- gallium aluminum nitride (GaAl2N3) [Cmc21, no. 36]: r²SCAN+rVV10 formation energy -1.35 eV/atom
- lanthanum iridium carbide (LaIrC2) [P41, no. 76]: r²SCAN formation energy -0.42 eV/atom